S3Tl3Yb (P2_1/m, monoclinic); HSE; calculated smallest direct gap: 1.57 eV
As2K2S6Zr (P-3, trigonal); r²SCAN+rVV10; calculated smallest direct gap: 2.11 eV
Na3MnIn3O8 (R-3m); HSE; calculated smallest direct gap: 3.82 eV
AlF6GaV (P312, trigonal); HSE; calculated smallest direct gap: 3.69 eV
LiNa2O4Rh (P2/m, monoclinic); HSE; calculated smallest direct gap: 2.31 eV
B2La3N5 (P2_1/c, monoclinic); r²SCAN; calculated smallest direct gap: 1.51 eV
SrSeO4 (P21/c); GW (G0W0@r²SCAN); calculated smallest direct gap: 7.42 eV; Z_VBM: 0.79; Z(CBM): 0.84; calculated SOC-corrected band gap: 7.39 eV; calculated Eg^dir (with SOC): 7.42 eV
Cl9Mn2PdTl3 (P-3m1, trigonal); r²SCAN+U+rVV10; calculated smallest direct gap: 1.20 eV; calculated SOC-corrected band gap: 1.18 eV
Pa2Se6Sr (P-31m, trigonal); HSE; calculated smallest direct gap: 2.40 eV; calculated SOC-corrected band gap: 2.15 eV; calculated Eg^dir (with SOC): 2.15 eV
ordered LiGa0.5Al0.5S2 (I-4, tetragonal); HSE; calculated smallest direct gap: 4.57 eV; calculated SOC-corrected band gap: 4.57 eV
LiSr2PtO6 (P21/c); HSE; calculated smallest direct gap: 0.64 eV
F9O3V4 (P1, triclinic); r²SCAN+U; calculated smallest direct gap: 1.53 eV